First-principles data

When an O atom (bonded to 2 In and 1 Ga; 3.76 Å from the defect) at interstitial H (charge +1; as a hydroxyl; nearest metals Ga at 2.7 Å, In at 2.7 Å, In at 2.8 Å, In at 2.9 Å and In at 3.0 Å) in amorphous In-Ga-Zn oxide (In:Ga:Zn = 4:1:1) is calculated with r2SCAN (remark: not checked against measurements; a learned potential made the glass; includes a lasting rearrangement of the glass; without the cell's charged background, about 0.2 eV higher per unit of positive charge; with the core hole its sign may differ), the initial-state O 1s core-level binding energy shift relative to the O average in the defect-free film is -0.41 eV and the initial-state O 1s core-level shift (CLS) from the same atom's binding energy in the pristine structure is -0.18 eV.

We ran r2SCAN on an O atom (bonded to 1 In and 2 Zn; 3.90 Å from the defect) at interstitial H (charge +1; as a hydroxyl; nearest metals In at 2.5 Å, In at 2.6 Å, Ga at 2.6 Å, Zn at 2.7 Å and In at 2.7 Å) in amorphous oxide with a metal composition of In:Ga:Zn = 2:1:3 (remark: not checked against measurements; a learned potential made the glass; without the cell's charged background, about 0.2 eV higher per unit of positive charge; with the core hole its sign may differ) and found that its initial-state O 1s core-level binding energy shift relative to the O average in the defect-free film is -0.34 eV and its initial-state O 1s core-level shift (CLS) from the same atom's binding energy in the pristine structure is 0.10 eV.

We ran r2SCAN on an O atom (bonded to 2 Ga and 1 Zn; 3.07 Å from the defect) at an O vacancy holding one H (charge +1; as H on metal; the missing O was bonded to 1 Ga and 2 Zn; nearest metals Ga at 1.8 Å, Zn at 1.9 Å, Zn at 2.6 Å, Zn at 3.4 Å and Ga at 3.4 Å) in amorphous ternary oxide containing gallium and zinc in a mole ratio of 1 to 2 (remark: not checked against measurements; a learned potential made the glass; without the cell's charged background, about 0.2 eV higher per unit of positive charge; with the core hole its sign may differ) and found that its initial-state O 1s core-level binding energy shift relative to the O average in the defect-free film is 0.13 eV and its initial-state O 1s core-level shift (CLS) from the same atom's binding energy in the pristine structure is 0.17 eV.

When an O atom (bonded to 1 In, 1 Ga and 1 Zn; 2.97 Å from the defect) at an O vacancy (charge +2; the missing O was bonded to 1 In, 1 Ga and 2 Zn; nearest metals Zn at 2.6 Å, In at 2.6 Å, Ga at 2.7 Å, Zn at 2.8 Å and Ga at 3.2 Å) in amorphous In-Ga-Zn oxide (In:Ga:Zn = 1:1:4) is calculated with r2SCAN (remark: not checked against measurements; a learned potential made the glass; without the cell's charged background, about 0.2 eV higher per unit of positive charge; with the core hole its sign may differ), the initial-state O 1s core-level binding energy shift relative to the O average in the defect-free film is 0.25 eV and the initial-state O 1s core-level shift (CLS) from the same atom's binding energy in the pristine structure is 0.38 eV.

When an O atom (bonded to 4 Zn; 2.84 Å from the defect) at an O vacancy (charge +2; the missing O was bonded to 4 Zn; nearest metals Zn at 1.9 Å, Zn at 2.0 Å, Zn at 2.3 Å, Zn at 2.4 Å and Ga at 2.9 Å) in amorphous Ga-Zn oxide (Ga:Zn = 1:5) is calculated with r2SCAN (remark: not checked against measurements; a learned potential made the glass; without the cell's charged background, about 0.2 eV higher per unit of positive charge; with the core hole its sign may differ), the initial-state O 1s core-level binding energy shift relative to the O average in the defect-free film is 0.04 eV and the initial-state O 1s core-level shift (CLS) from the same atom's binding energy in the pristine structure is 0.18 eV.

When an O atom (of a hydroxyl; neighbours Ga at 1.92 Å (which has 4 O), Ga at 1.95 Å (5 O); H at 0.993 Å; 0.99 Å from the defect) at interstitial H (charge +1; as a hydroxyl; nearest metals Ga at 2.3 Å, Ga at 2.4 Å, Ga at 2.7 Å, Ga at 2.9 Å and Ga at 3.0 Å) in amorphous ternary oxide containing gallium and zinc in a mole ratio of 5 to 1 is calculated with r2SCAN (remark: not checked against measurements; a learned potential made the glass; without the cell's charged background, about 0.2 eV higher per unit of positive charge; with the core hole its sign may differ), the initial-state O 1s core-level binding energy shift relative to the O average in the defect-free film is 0.73 eV and the initial-state O 1s core-level shift (CLS) from the same atom's binding energy in the pristine structure is 1.16 eV.

When an O atom (bonded to 1 In and 3 Zn; 2.77 Å from the defect) at an O vacancy holding two H (charge 0; as two H on metals; the missing O was bonded to 1 In and 3 Zn; nearest metals In at 2.0 Å, Zn at 2.1 Å, Zn at 2.1 Å, Zn at 2.3 Å and In at 3.3 Å) in amorphous ternary oxide containing indium and zinc in a mole ratio of 1 to 3 is calculated with r2SCAN (remark: not checked against measurements; a learned potential made the glass; with the core hole its sign may differ), the initial-state O 1s core-level binding energy shift relative to the O average in the defect-free film is -0.13 eV and the initial-state O 1s core-level shift (CLS) from the same atom's binding energy in the pristine structure is -0.05 eV.

When an O atom (bonded to 2 In and 2 Zn; 3.42 Å from the defect) at an O vacancy holding two H (charge 0; as two H on metals; the missing O was bonded to 3 In and 1 Ga; nearest metals Ga at 1.9 Å, In at 2.3 Å, In at 2.4 Å, In at 2.8 Å and Zn at 3.3 Å) in low-density a-InGaZnO₄ model with ρ = 5.53 g·cm⁻³ is calculated with r2SCAN (remark: not checked against measurements; a learned potential made the glass; includes a lasting rearrangement of the glass; with the core hole its sign may differ), the initial-state O 1s core-level binding energy shift relative to the O average in the defect-free film is -0.16 eV and the initial-state O 1s core-level shift (CLS) from the same atom's binding energy in the pristine structure is 0.19 eV.

We ran r2SCAN on an O atom (bonded to 3 In; 3.25 Å from the defect) at interstitial H (charge +1; as a hydroxyl; nearest metals Ga at 2.5 Å, In at 2.6 Å, In at 2.8 Å, In at 3.1 Å and In at 3.3 Å) in amorphous oxide with a metal composition of In:Ga:Zn = 3:2:1 (remark: not checked against measurements; a learned potential made the glass; without the cell's charged background, about 0.2 eV higher per unit of positive charge; with the core hole its sign may differ) and found that its initial-state O 1s core-level binding energy shift relative to the O average in the defect-free film is 0.00 eV and its initial-state O 1s core-level shift (CLS) from the same atom's binding energy in the pristine structure is 0.14 eV.

We ran r2SCAN on an O atom (neighbours Zn at 2.03 Å (which has 5 O), In at 2.15 Å (5 O), In at 2.16 Å (6 O), In at 2.21 Å (5 O)) in amorphous oxide with a metal composition of In:Ga:Zn = 5:1:6 (non-defective cell, melt-quench realization 5) (remark: not checked against measurements; a learned potential made the glass) and found that its initial-state O 1s core-level binding energy shift relative to the O average in the defect-free film is 0.19 eV.

We ran r2SCAN on an O atom (of a hydroxyl; neighbours In at 2.09 Å (which has 5 O), In at 2.16 Å (6 O); H at 0.978 Å; 0.98 Å from the defect) at an O vacancy holding two H (charge +2; as one H on metal and a hydroxyl; the missing O was bonded to 2 In and 1 Zn; nearest metals Zn at 1.8 Å, In at 2.2 Å, In at 2.5 Å, In at 3.4 Å and In at 3.4 Å) in amorphous In-Zn oxide (In:Zn = 5:1) (remark: not checked against measurements; a learned potential made the glass; without the cell's charged background, about 0.2 eV higher per unit of positive charge; with the core hole its sign may differ) and found that its initial-state O 1s core-level binding energy shift relative to the O average in the defect-free film is 0.89 eV and its initial-state O 1s core-level shift (CLS) from the same atom's binding energy in the pristine structure is 1.07 eV.

We ran r2SCAN on an O atom (bonded to 3 In and 1 Zn; 2.26 Å from the defect) at interstitial H (charge -1; as a hydroxyl; nearest metals Zn at 2.4 Å, Zn at 2.5 Å, Zn at 2.5 Å, Zn at 2.6 Å and In at 3.0 Å) in amorphous ternary oxide containing indium and zinc in a mole ratio of 2 to 1 (remark: not checked against measurements; a learned potential made the glass; it may ionize in a larger cell; metals trap two of the electrons, and in HSE06 such forms are almost never as stable as charge +1; without the cell's charged background, about 0.2 eV higher per unit of positive charge; with the core hole its sign may differ) and found that its initial-state O 1s core-level binding energy shift relative to the O average in the defect-free film is 0.01 eV and its initial-state O 1s core-level shift (CLS) from the same atom's binding energy in the pristine structure is -0.05 eV.